Calculated properties

GGA-PBE run on LaY6Pd3 [P63mc] finished: largest site-resolved magnetic moment = 0.12 Bohr magnetons, net magnetization = 0.07 T, magnitude of the spin polarisation of the Fermi-level density of states = 16 %, magnetic energy difference ΔE = E_other − E_FM (lowest-energy other order) = 3 meV per magnetic atom